InGa3PAs3(11-20) surface (space group #160), 6.1 Å slab; AM05; ionization energy 5.0 eV
SrS2O6, sheet; HISS; ionization energy 9.7 eV
RbScHgBr6(11-20) surface (space group #149), 14.1 Å slab; optPBE-vdW; ionization energy 7.1 eV
MgHgTe2 (space group Pmn21), (100) surface, 6.9 Å film; SCAN+rVV10; ionization energy 5.4 eV
TaAsO5 (space group P4/n), (100) surface, 6.6 Å film; r2SCAN+D3(BJ); ionization energy 8.5 eV
In2AlNAs2 (space group P3m1), (11-20) surface, 7.9 Å film; PBEsol; ionization energy 5.1 eV
Rb2Cu2ZrS4(010) surface (space group #12), 3.8 Å slab; r2SCAN+rVV10; ionization energy 4.0 eV
CaAs2(010) surface (space group #62), 7.6 Å slab; HSE06; ionization energy 4.3 eV